Within LAK on r2SCAN geometries, an In atom (neighbours O at 2.08, 2.09, 2.13, 2.24 and 2.27 Å; nearest metal Ga at 2.99 Å; 2.59 Å from the defect) at an O vacancy (charge +1; the missing O was bonded to 3 In and 1 Ga; nearest metals Ga at 1.8 Å, In at 2.4 Å, In at 2.5 Å, In at 2.6 Å and Zn at 3.0 Å) in amorphous In-Ga-Zn-O (In:Ga:Zn = 1:3:2) (remark: a learned potential made the glass; this form is never the stable one in HSE06) is found to have a s-channel spin population in the atom's projector augmented-wave sphere of 0.003 electrons, a p-orbital spin population in the atom's PAW sphere of -0.001 electrons and an atomic d spin population ρd within the PAW radius of 0.001 electrons. Within transition-state theory on optB88-vdW//r2SCAN+rVV10, the reaction BuSH → SBu* + H* (by S-H scission, opening one of the surface's Si-O bonds; BuSH = butanethiol) on amorphous SiO2 with 4.1 F per nm² (1.45 nm² cell, gas at 10 Pa) (remark: r2SCAN+rVV10 missed its lab check on sticking probabilities; an unconfirmed saddle; one patch of a glass that a learned potential made; the product can fall back, so it assumes a further step that takes 1 s; the slab has a lower form; with estimated vibrations) is found to have a log10 of the site-normalised net rate (s⁻¹) at 150 °C, parallel reactions not considered of -11.8, a log10 of the site-normalised net rate (s⁻¹) at 250 °C, parallel reactions not considered of -11.1, a log10 of the site-normalised net rate (s⁻¹) at 350 °C, parallel reactions not considered of -11.4 and a log10 of the site-normalised net rate (s⁻¹) at 450 °C, parallel reactions not considered of -11.6. Within LAK, Ni4Au2Si7 (space group C2/m) (r2SCAN structure, axes b < c < a) is found to have a ⟨vF⟩ of 8.42 ×10⁵ m/s. the gas-phase dissociative ionization e⁻ + SiCl(NHMe) → Si(NHMe)⁺ + Cl + 2 e⁻ was studied in ωB97M-V//ωB97X-D3(BJ) (remark: not checked against measurements), where its thermochemical threshold Eth(0 K) equals 11.06 eV. the HF-aided aqueous reaction of water with the SiGe model cluster SiH2(GeH3)-GeH3 that breaks the Si–Ge bond (3 further explicit waters, etchant at 1 mol/L, direct path with no adduct) was studied in ωB97M-V/C-PCM//B3LYP-D4 (remark: this method missed its lab check; the change with temperature is unreliable; ωB97M-V's barriers for Ge and SiGe are far above those from measured etch rates), where its base-10 logarithm of the per-bond Eyring rate in s⁻¹ at 80 °C and an etchant concentration of 1 mol L⁻¹ equals -8.8. C2H4(a) → 2 CH2(a) over Cu(111) was studied in rev-vdW-DF2 (remark: the saddle has no imaginary mode on a rigid slab), where its C–C distance at the transition state (breaking bond) equals 2.50 Å, its net Bader charge on the adsorbate in the activated complex equals -0.74 e and its ΔE_ZPE‡ for the forward reaction equals -0.18 eV. CF4 on F-terminated monoclinic HfO2(-111), 18.3 F per nm² (coverage 0.76 per nm², intact) was studied in RPBE-D3//r2SCAN+rVV10 (remark: not checked against measurements; the surface is metastable, as it has a lower form), where its adsorption energy (negative if bound) equals -0.08 eV. Within rev-vdW-DF2//r2SCAN+rVV10, MoCl5 adsorbed on Si(100)-(2×1), with one OH and one H on each dimer, and every OH on the same side of the row (coverage 0.85 per nm², intact) (remark: not checked against measurements; the gap nearly closes, so it's sensitive to the cell and method) is found to have an adsorption energy (negative if bound) of -1.28 eV. A Zn atom (bonded to 4 O; 3.27 Å from the defect) at an O vacancy (charge 0; the missing O was bonded to 1 In, 1 Ga and 1 Zn; nearest metals Ga at 1.4 Å, In at 1.8 Å, Zn at 2.4 Å, Zn at 3.2 Å and Zn at 3.3 Å) in amorphous In-Ga-Zn-O (In:Ga:Zn = 1:1:2) was studied in r2SCAN meta-GGA (remark: not checked against measurements; a learned potential made the glass; with the core hole its sign may differ), where its Zn 1s binding energy shift in the initial-state approximation, relative to the Zn mean in the pristine film equals -0.46 eV and its Zn 1s binding energy shift without final-state effects, relative to the same atom in the absence of the defect equals -0.09 eV. Mo on Ti's site in tetragonal BaTiO3 (space group P4mm) was studied in r2SCAN meta-GGA (remark: the perfect host is probably unstable at 0 K; the spin is unsure), where its number of unpaired electrons per defect of charge +2 equals 0.0, its number of unpaired electrons per defect of charge +1 equals 1, its number of unpaired electrons per defect of charge -1 equals 3 and its local magnetic moment on the Mo atom in charge state -1, within its PAW sphere equals 2.04 μ_B. F-43m SiGe containing 7.3×10²⁰ cm⁻³ of B_Si defects (3.12% of Si sites) (ordered alloy, periodic array of neutral dopants, at the undoped r2SCAN lattice) was studied in r2SCAN meta-GGA (remark: not checked against measurements), where its mean lattice strain Δa/a on cell relaxation equals -0.412 %, its fractional lattice constant change divided by dopant number density equals -5.62 Å^3 and its calculated change in Eg due only to the lattice strain from the dopants equals -0.019 eV. An O atom (of a hydroxyl; neighbours Ga at 1.88 Å (which has 4 O), Zn at 2.05 Å (5 O), Zn at 2.24 Å (5 O); H at 1.010 Å; 1.01 Å from the defect) at interstitial H (charge +1; as a hydroxyl; nearest metals Zn at 2.3 Å, Ga at 2.4 Å, Ga at 2.7 Å, Zn at 2.8 Å and Zn at 3.2 Å) in amorphous In-Ga-Zn-O (In:Ga:Zn = 1:1:4) (1 eV broadening, energy scale calibrated to ZnO's measured peak) was studied in r2SCAN with a full core hole (remark: not checked against measurements; a learned potential made the glass; includes a lasting rearrangement of the glass), where its cross section at the 1st of 2 maxima in the O K-edge NEXAFS spectrum equals 1.21 Mb and its σ_peak (O K-edge, 2nd of 2 peaks) equals 1.48 Mb. Within scalar-relativistic MP2, a pair of neutral O and Re atoms in vacuum (lowest electronic state found, relative to the separate atoms) (remark: not checked against measurements; lacks spin-orbit coupling, which matters here) is found to have a V(r = 0.8 Å) of 143.7 eV, a V(r = 0.9 Å) of 79.71 eV, a V(r = 1 Å) of 43.53 eV, a V(r = 1.1 Å) of 21.86 eV, a V(r = 1.2 Å) of 8.794 eV and a V(r = 1.3 Å) of 1.149 eV. Within transition-state theory on CCSD(T)//PBE0-D3(BJ), the gas-phase reaction BiH2(OtBu) → BiH + tBuOH (remark: not checked against measurements; the products need a change of spin) is found to have a lg(k∞/s⁻¹) at T = 200 °C of -2.8, a lg(k∞/s⁻¹) at T = 300 °C of 0.0 and a lg(k∞/s⁻¹) at T = 400 °C of 2.0. cyclo[CCHCH2CH2CHCH]_ads → cyclo[CCHCH2CHCHCH]_ads + H_ads at the cobalt (0001) surface was studied in harmonic transition-state theory on rev-vdW-DF2 (remark: this method missed its lab check on barriers), where its decadic logarithm of the forward rate coefficient in s⁻¹ at 200 °C equals 11.3, its decadic logarithm of the forward rate coefficient in s⁻¹ at 300 °C equals 11.5, its decadic logarithm of the forward rate coefficient in s⁻¹ at 400 °C equals 11.7 and its log10 of the reverse reaction rate per site in s⁻¹ at unit coverages and 300 °C equals 8.1. Within harmonic transition-state theory on RPBE//rev-vdW-DF2, the reaction CH3OH* → CH3* + OH* on Rh(111) precovered with 9.9 CO per nm² (1.01 nm² cell) (remark: the barrier may be too high, as the path starts above the reactants' lowest state) is found to have a log10 of the reverse reaction rate per site in s⁻¹ at unit coverages and 300 °C of 2.2 and a log10 of the unblocked reaction probability per gas-surface encounter at 300 °C (no blocking by the layer) of -27.8.